{"formula": "monoclinic Cs2KTl3I6", "sg": "Cm", "xc": "HSE06", "remark": "doubtful: it includes the strain energy of another functional's geometry", "enthalpy of mixing ΔH_mix from the R3m end members KTlI2 and CsTlI2 [meV/atom]": 3.086}